Simulation summary

According to EAM (force field), Ta3Pt [Pm-3n] (remark: without LO-TO splitting) has a maximum zone-center phonon frequency (no LO-TO splitting) of 213 cm⁻¹. At the r²SCAN level, ordered Ba0.75Sr0.25GaSi [P-6m2, no. 187] (remark: without LO-TO splitting) shows a maximum zone-center phonon frequency (no LO-TO splitting) of 355 cm⁻¹. According to r²SCAN, NaFePb2O6 [R3] (remark: without LO-TO splitting) has a maximum zone-center phonon frequency (no LO-TO splitting) of 610 cm⁻¹. At the PET-MAD-S 1.6 (machine-learned potential) level, CuZnAs [P63mc, no. 186] (+0.8% biaxial strain parallel to (11-20)) (remark: without LO-TO splitting) shows a maximum zone-center phonon frequency (no LO-TO splitting) of 232 cm⁻¹. At the PET-MAD-S 1.6 (machine-learned potential) level, Mg6Pd2Cu [P-3m1, no. 164] (remark: without LO-TO splitting) shows a maximum zone-center phonon frequency (no LO-TO splitting) of 319 cm⁻¹. According to HSE06, ordered In0.2Ga0.6Al0.2N [R3m, no. 160] (remark: without LO-TO splitting) has a maximum zone-center phonon frequency (no LO-TO splitting) of 796 cm⁻¹. At the r²SCAN level, ordered NaBa0.5Sr0.5P [P-4m2, no. 115] (remark: without LO-TO splitting) shows a maximum zone-center phonon frequency (no LO-TO splitting) of 228 cm⁻¹. At the r²SCAN level, CuPbBi [F-43m, no. 216] (remark: without LO-TO splitting) shows a maximum zone-center phonon frequency (no LO-TO splitting) of 93 cm⁻¹.